Calculations on B solutes at the coherent Σ3 (112) twin, tilt axis [1-10], in bcc W (interstitial solute, areal density 2.71 nm⁻²) with DFT (r2SCAN) yield a shortest B-W distance of 2.09 Å, a Bader charge of the B solute of -1.32 e and an expansion normal to the boundary, relative to the clean one of 0.14 Å.